Simulation summary

When zinc-blende SiGe (110) (film thickness: 7.9 Å, termination: H) is calculated with LDA, the EA is 3.16 eV.

We ran PBEsol on Mg2AsI (11-20) (space group P3m1) (8.2 Å thick layer) and found that its EA is 3.71 eV.

When the (110) surface of zinc-blende InP (space group F-43m) (12.6 Å film) is calculated with HSEsol, the EA is 3.98 eV. When it is measured, the electron affinity is 4.38 eV (single crystal, (110) face, photoelectric threshold minus gap).

When indium(III) nitride (11-20) (9.0 Å thick layer) is calculated with PBE, the EA is 4.95 eV. In experiments on InN (P63mc), the electron affinity is 5.8 eV (approximate).

We ran LDA on a 2D sheet of monoclinic gallium(II) telluride (1-layer-thick film) and found that its EA is 3.66 eV.

When a sheet of HfZrN2I2 (space group R3m) (2 layers) is calculated with r²SCAN+rVV10 (remark: doubtful), the EA is 4.24 eV.

We ran PBE on Sr3CrN3 (0001) (space group P63/m) (10.5 Å thick layer) (remark: doubtful) and found that its EA is 2.28 eV.

We ran HSE06@PBE on a 2D sheet of In4TeSeS2 (space group Cm) (1-layer-thick film) (remark: doubtful) and found that its EA is 3.91 eV.

We ran PBEsol on the (100) surface of cassiterite (stannic oxide) (7.2 Å thick layer) and found that its EA is 6.47 eV. Experimentally, SnO2 (P42/mnm) has an electron affinity of 4.8 eV.

We ran LDA on a 2D sheet of 3R-molybdenum diselenide (space group R3m) (2 ML) (remark: doubtful) and found that its EA is 4.23 eV.

We ran HSE06@PBE on barium metatantalate (100) (space group Pbam) (12.2 Å thick layer) and found that its EA is 2.49 eV.

We ran HSE06@PBE on Te5Se (100) (space group P2) (5.8 Å thick layer) and found that its EA is 4.64 eV.